| Formula | Symmetry | System | Functional | Remark | Result |
|---|---|---|---|---|---|
| hexagonal MgSc$_2$B$_6$ | P6/mmm, #191 | - | AM05 | - | density of states within about 0.4 eV of the Fermi energy 0.247 states/eV per atom |
| hexagonal Mg$_{14}$InBi | P$\bar{6}$m2, #187 | neutral missing Mg atom (next to 2 In and 10 Mg), 48-atom cell | r2SCAN | doubtful | density of states within about 0.4 eV of the Fermi energy 0.369 states/eV per atom |
| tetragonal CoNi$_3$Cu$_4$ | P4mm, #99 | neutral missing Co atom, 32-atom cell | r2SCAN | - | density of states within about 0.4 eV of the Fermi energy 0.733 states/eV per atom; spin polarization near the Fermi level -57.98 %; total spin magnetic moment of the cell 12.96 Bohr magnetons; max. atomic spin moment m$_s$ 2.087 Bohr magnetons |
| TiNbW2N4 | Amm2 | neutral W vacancy (site 2 of 2), 24-atom cell | HSE06 | - | density of states within about 0.4 eV of the Fermi energy 0.159 states/eV per atom |
| La2Au3Al4Si2 | Cmmm | - | PBEsol | - | density of states within about 0.4 eV of the Fermi energy 0.375 states/eV per atom |
| TaNb2WS8 | Imm2 | - | r2SCAN+D3(BJ) | - | density of states within about 0.4 eV of the Fermi energy 0.528 states/eV per atom |
| orthorhombic FeAl$_6$ | Cmcm, #63 | Na substituting for Al (site 2 of 3), 1 in 24 | HSE06 | - | density of states within about 0.4 eV of the Fermi energy 0.207 states/eV per atom |
| orthorhombic NbTi$_5$Si$_6$ | Immm, #71 | neutral N interstitial defect, 24-atom cell | r2SCAN | - | density of states within about 0.4 eV of the Fermi energy 0.507 states/eV per atom |
| orthorhombic ZrTiTa$_2$Si$_8$ | Amm2, #38 | neutral Ti antisite on the Si site (next to 4 Si, 2 Ta and 2 Ti), 36-atom cell | r2SCAN | - | density of states within about 0.4 eV of the Fermi energy 0.399 states/eV per atom |
| monoclinic Mo$_3$Al$_8$ | C2/m, #12 | W substituting for Mo (11-fold site), 1 in 9 | HSEsol+SOC | doubtful: the average over energy may be far from the value at the Fermi level itself, and can even change the other way | density of states within about 0.4 eV of the Fermi energy 0.100 states/eV per atom |
| Ag3Cu2 | R-3m | Pb substituting for Ag (next to 12 Ag), 1 in 21 | r2SCAN+rVV10+SOC | - | density of states within about 0.4 eV of the Fermi energy 0.280 states/eV per atom |
| tetragonal ordered Ta$_3$W$_{0.5}$Mo$_{0.5}$ | I4/mmm, #139 | neutral missing Mo atom, 32-atom cell | PBEsol | - | density of states within about 0.4 eV of the Fermi energy 1.050 states/eV per atom |
| tetragonal Rb$_2$Sc$_2$Bi$_2$Se | I4/mmm, #139 | - | HSE06 | - | density of states within about 0.4 eV of the Fermi energy 0.181 states/eV per atom |
| tetragonal YPd$_5$Sn | P4/mmm, #123 | neutral Y antisite on the Sn site, 28-atom cell | r2SCAN | - | density of states within about 0.4 eV of the Fermi energy 0.249 states/eV per atom |
| Mg3ZrPd4 | P4/mmm | - | revTPSS | - | density of states within about 0.4 eV of the Fermi energy 0.515 states/eV per atom |
| rhombohedral LiSnS$_2$ | R$\bar{3}$m, #166 | - | r2SCAN | - | density of states within about 0.4 eV of the Fermi energy 0.347 states/eV per atom |
| tetragonal Zr$_2$MnCu | P4/mmm, #123 | - | BEEF-vdW | - | density of states within about 0.4 eV of the Fermi energy 0.895 states/eV per atom |
| monoclinic MgIn$_2$ | C2/c, #15 | Li substituting for Mg, 1 in 8 | r2SCAN | - | density of states within about 0.4 eV of the Fermi energy 0.375 states/eV per atom |
| trigonal Mo$_3$VS$_6$Se$_2$ | P3m1, #156 | - | rVV10 | - | density of states within about 0.4 eV of the Fermi energy 0.173 states/eV per atom; spin polarization near the Fermi level -31.41 %; max. atomic spin moment m$_s$ 0.762 Bohr magnetons |
| tetragonal Ti$_4$TaGe$_3$ | I4/mcm, #140 | - | HSE06 | - | density of states within about 0.4 eV of the Fermi energy 0.502 states/eV per atom |
| trigonal Au$_3$In$_4$Bi$_3$ | P3m1, #156 | - | r2SCAN+D3(BJ)-ATM | - | density of states within about 0.4 eV of the Fermi energy 0.387 states/eV per atom |
| monoclinic MnFeCo$_3$Ni$_3$ | C2/m, #12 | - | r2SCAN | - | density of states within about 0.4 eV of the Fermi energy 0.672 states/eV per atom; spin polarization near the Fermi level -54.77 %; max. atomic spin moment m$_s$ 3.490 Bohr magnetons |
| Ba2Pd4AuGe3 | P-4m2 | - | HSE06 | - | density of states within about 0.4 eV of the Fermi energy 0.442 states/eV per atom |
| tetragonal SrNbO$_3$ | I4/mcm, #140 | - | PBEsol | - | density of states within about 0.4 eV of the Fermi energy 0.273 states/eV per atom |